DFT results

r2SCAN run on Al-for-Ni substitution at the CSL interface of NiAl(110) and 3C-SiC(111) (Si-terminated), 1 antisite/1.16 nm², 10:14 surface-cell match, twist angle 10.9°, strain in SiC of 1.4% and -0.6% (remark: not checked against measurements; an idealized interface, with no sites tried inside the SiC; a lower, rearranged form isn't counted; a lower, rearranged form on a fracture surface isn't counted) finished: E_seg,FS (antisite, bulk NiAl substitutional site to NiAl fracture surface, negative if bound) = -1.21 eV